Calculated properties

[r2SCAN+rVV10] orthorhombic BaPdSe2 (Cmcm): principal EFG component Vzz at the Ba site = -10.0 ×10²¹ V/m², electric field gradient asymmetry η at the barium nucleus = 0.74, Ba NQCC (absolute value) = 57.1 MHz, highest Ba NQR frequency = 31.1 MHz, principal EFG component Vzz at the Se site = -26.9 ×10²¹ V/m², electric field gradient asymmetry η at the selenium nucleus = 0.28
[r2SCAN meta-GGA] orthorhombic BaPd2Ge3 (Cmcm): principal EFG component Vzz at the Ba site = 2.74 ×10²¹ V/m², electric field gradient asymmetry η at the barium nucleus = 0.25, Ba NQCC (absolute value) = 15.6 MHz, highest Ba NQR frequency = 7.90 MHz, principal EFG component Vzz at the Pd site = -4.84 ×10²¹ V/m², electric field gradient asymmetry η at the palladium nucleus = 0.69
[r2SCAN meta-GGA] orthorhombic Ba2Ir4Si5 (Cmcm): principal EFG component Vzz at the Ba site = 17.7 ×10²¹ V/m², electric field gradient asymmetry η at the barium nucleus = 0.16, Ba NQCC (absolute value) = 101 MHz, highest Ba NQR frequency = 50.8 MHz
[r2SCAN meta-GGA] La5Ge3C (P63/mcm): principal EFG component Vzz at the Ge site = 10.2 ×10²¹ V/m², electric field gradient asymmetry η at the germanium nucleus = 0.17, Ge NQCC (absolute value) = 48.3 MHz, highest Ge NQR frequency = 8.04 MHz, principal EFG component Vzz at the C site = -0.88 ×10²¹ V/m², electric field gradient asymmetry η at the carbon nucleus = 0.00
[r2SCAN meta-GGA] tetragonal ScPS (P4/nmm): principal EFG component Vzz at the Sc site = 1.82 ×10²¹ V/m², electric field gradient asymmetry η at the scandium nucleus = 0.00, Sc NQCC (absolute value) = 9.66 MHz, highest Sc NQR frequency = 2.07 MHz, principal EFG component Vzz at the P site = -12.4 ×10²¹ V/m², electric field gradient asymmetry η at the phosphorus nucleus = 0.00
[r2SCAN meta-GGA] quasi-skutterudite Ca3Rh4Sn13: principal EFG component Vzz at the Ca site = 1.81 ×10²¹ V/m², electric field gradient asymmetry η at the calcium nucleus = 0.00, Ca NQCC (absolute value) = 1.79 MHz, highest Ca NQR frequency = 0.383 MHz, principal EFG component Vzz at the Rh site = 1.73 ×10²¹ V/m², electric field gradient asymmetry η at the rhodium nucleus = 0.00
[r2SCAN meta-GGA] tetragonal Sr2PdCu4Sb3 (P-4m2): principal EFG component Vzz at the Sr site = 0.99 ×10²¹ V/m², electric field gradient asymmetry η at the strontium nucleus = 0.13, Sr NQCC (absolute value) = 7.32 MHz, highest Sr NQR frequency = 1.22 MHz, principal EFG component Vzz at the Pd site = 7.35 ×10²¹ V/m², electric field gradient asymmetry η at the palladium nucleus = 0.00
[r2SCAN+rVV10] tetragonal Cu2NiGeTe4 (I-42m): principal EFG component Vzz at the Te site = 38.9 ×10²¹ V/m², electric field gradient asymmetry η at the tellurium nucleus = 0.16
[r2SCAN meta-GGA] Ca2Mn2Ni15 (R-3m): principal EFG component Vzz at the Ca site = 1.76 ×10²¹ V/m², electric field gradient asymmetry η at the calcium nucleus = 0.00, Ca NQCC (absolute value) = 1.73 MHz, highest Ca NQR frequency = 0.371 MHz, principal EFG component Vzz at the Mn site = 4.37 ×10²¹ V/m², electric field gradient asymmetry η at the manganese nucleus = 0.00
[r2SCAN+rVV10] AgMgSnSe4 (Imma): principal EFG component Vzz at the Ag site = 4.39 ×10²¹ V/m², electric field gradient asymmetry η at the silver nucleus = 0.90, principal EFG component Vzz at the Mg site = 0.53 ×10²¹ V/m², electric field gradient asymmetry η at the magnesium nucleus = 0.46, Mg NQCC (absolute value) = 2.53 MHz, highest Mg NQR frequency = 0.732 MHz
[r2SCAN meta-GGA] triclinic Cu6OF11 (P1): principal EFG component Vzz at the O site = -17.3 ×10²¹ V/m², electric field gradient asymmetry η at the oxygen nucleus = 0.39, O NQCC (absolute value) = 10.7 MHz, highest O NQR frequency = 3.12 MHz
[r2SCAN meta-GGA] Ca3OSe2 (C2/c): principal EFG component Vzz at the O site = -0.67 ×10²¹ V/m², electric field gradient asymmetry η at the oxygen nucleus = 0.57, O NQCC (absolute value) = 0.414 MHz, highest O NQR frequency = 0.118 MHz